Computed values

| Crystal | Case | Theory | Highest Hirshfeld spin population on one lone H on the central Ga | Hirshfeld spin population on the tetrahydrofuran ligand |
|---|---|---|---|---|
| gaseous GaH3(thf)⁺ | doublet, cation of: trihydrido(tetrahydrofuran)gallium | ωB97X-D3(BJ) | 0.33 | 0.03 |